First-principles data

compound	space group	method	formation enthalpy [eV/atom]
CaMgHgF6	No. 102	r²SCAN	-3.17
Na2HI	No. 129	r²SCAN	-0.87
BiAlS2	No. 15	r²SCAN	-0.88
Ba2Pd6SiAs	No. 166	r²SCAN	-0.74